Simulation summary

compound; space group; functional; V/N [A^3/atom]
monoclinic MgGeO₂(OH)₂; P2₁; r²SCAN+rVV10; 7.8